First-principles data

| Crystal | Symmetry | System | Functional | Remark | Result |
|---|---|---|---|---|---|
| cubic Sr3CaO4 | No. 221 | mobile holes (h⁺) | r²SCAN + SOC | - | thermopower at 600 K for a doping level of 1e+18 cm⁻³ 835 uV/K; thermopower at 600 K for a doping level of 1e+19 cm⁻³ 637 uV/K; thermopower at 600 K for a doping level of 1e+20 cm⁻³ 441 uV/K; thermopower at 600 K for a doping level of 1e+21 cm⁻³ 256 uV/K |
| tetragonal CaCu2F8 | No. 97 | - | r²SCAN | - | max. polar LO freq. 709 cm^-1 |
| tetragonal ErBi2O4I | No. 123 | mobile holes (h⁺) | r²SCAN + SOC | - | thermopower at 600 K for a doping level of 1e+18 cm⁻³ 680 uV/K; thermopower at 600 K for a doping level of 1e+19 cm⁻³ 482 uV/K; thermopower at 600 K for a doping level of 1e+20 cm⁻³ 285 uV/K; thermopower at 600 K for a doping level of 1e+21 cm⁻³ 106 uV/K |
| tetragonal SrCa2BN3 | No. 123 | conduction electrons | r²SCAN + SOC | The undoped crystal's own electrons and holes change the coefficient by 10 μV/K or more up to 10¹⁸ per cm³ at 600 K and up to 10¹⁹ at 900 K, and the second set's often at heavier doping and lower temperature too. Those values hang on the gap, and on giving electrons and holes the same relaxation time. r2SCAN usually makes a gap too narrow. HSE06 gives these bands a gap of 0.87 eV | thermopower at 300 K for a doping level of 1e+18 cm⁻³ -375 uV/K; thermopower at 300 K for a doping level of 1e+19 cm⁻³ -188 uV/K; thermopower at 300 K for a doping level of 1e+20 cm⁻³ -57 uV/K |
| In2(C2O4)(SeO3)2·4H2O | P-1 | electrons | HSE06 + SOC | The electrons are so heavy that they may hop rather than move in bands, which the calculation assumes | thermopower at 300 K for a doping level of 1e+18 cm⁻³ -695 uV/K; thermopower at 300 K for a doping level of 1e+19 cm⁻³ -497 uV/K; thermopower at 300 K for a doping level of 1e+20 cm⁻³ -299 uV/K; thermopower at 300 K for a doping level of 1e+21 cm⁻³ -103 uV/K |
| trigonal YHf2N3 | No. 164 | - | r²SCAN | - | electron-phonon coupling strength 0.59; partial λ of the lowest three phonon branches relative to λ_tot 19 %; superconducting critical temperature Tc 4.4 K; superconducting Tc from anisotropic theory 4.6 K; McMillan Tc 5.2 K; critical temperature Tc estimated with the Allen–Dynes equation 5.4 K |
| Ag2CdGeS4 | Pna21 | - | r²SCAN | - | valence band edge slope dE_v/dT at 300 K with fixed lattice parameters 0.09 meV/K; zero-point shift ΔE_VBM without lattice expansion 46 meV; VBM renormalization at 300 K without thermal expansion 57 meV |
| cubic magnesium nitrate | No. 205 | - | r²SCAN | - | calculated lowest direct bandgap 4.42 eV |